First-principles data

ZnHgSTe (Pmm2) (+4.5% shear strain between [100] and [001]) was studied in LDA, where its energy difference ΔE with respect to the unstrained lattice equals 4.792 meV/atom and its shear stress component equals 1.348 GPa.